| crystal | space group | theory | theoretical band gap [eV] |
|---|---|---|---|
| tetragonal Co2Fe3Pt | P4/mmm | DFT-PBEsol | 0.00 |